Computed values

We ran r2SCAN+rVV10 on the band of the O-H stretch of OH bonded to Si (one mode per cell) at the reacting site after the step O-H* + SiMe3(OEt) → O-SiMe2(OEt)* + CH4 on (101) surface of α-cristobalite SiO$_{2}$ with 4.9 Q³ silanols/nm² (cell area 1.6 nm²) (remark: such values missed their lab check in r2SCAN+rVV10; the product may have lower forms) and found that its harmonic wavenumber is 3792 cm-1, its anharmonic wavenumber (Morse estimate) is 3604 cm-1 and its harmonic wavenumber with D in place of H is 2762 cm-1.